Simulation summary

Crystal; Symmetry; Theory; Sizes of spin moments (with spin-orbit coupling, Sb) [μB]
CaSbCl6; C2/m; r2SCAN+rVV10; 0.18